[DFT-r2SCAN] IrCo5Al2 (#38), neutral Al_Ir defect, 32-site supercell: density of states N(E) averaged over approximately E_F ± 0.4 eV = 0.842 states/eV per atom, spin polarization around the Fermi energy = -63.62 %, net magnetic moment of the simulation cell (spin only) = 31.31 Bohr magnetons, largest local magnetic moment (spin contribution) = 1.727 Bohr magnetons
[r²SCAN+SOC] Pt2Pd8Bi (#2), neutral V_Pd defect (site 3 of 4), 33-site supercell: density of states N(E) averaged over approximately E_F ± 0.4 eV = 1.092 states/eV per atom
[r²SCAN+SOC] HfZrCGe (#187), W_Zr defect, 1 in every 8 substituted: density of states N(E) averaged over approximately E_F ± 0.4 eV = 0.381 states/eV per atom
[rev-vdW-DF2] ordered Ta2Se0.25S0.75 (#107): density of states N(E) averaged over approximately E_F ± 0.4 eV = 0.552 states/eV per atom, Ta2Se–Ta2S mixing energy (P4/nmm endmembers as reference) = 4.201 meV/atom